Computed values

Within r2SCAN+SOC, electrons as charge carriers in orthorhombic ZrAg2BaS4 [I222] (remark: The undoped crystal's own electrons and holes change the coefficient by 10 μV/K or more up to 10¹⁸ per cm³ at 900 K, and the second set's often at heavier doping and lower temperature too. Those values hang on the gap, and on giving electrons and holes the same relaxation time. r2SCAN usually makes a gap too narrow. HSE06 gives these bands a gap of 1.59 eV) is found to have a S (600 K, doping 1e+18 cm⁻³) of -629 μV/K, a S (600 K, doping 1e+19 cm⁻³) of -432 μV/K, a S (600 K, doping 1e+20 cm⁻³) of -242 μV/K and a S (600 K, doping 1e+21 cm⁻³) of -102 μV/K.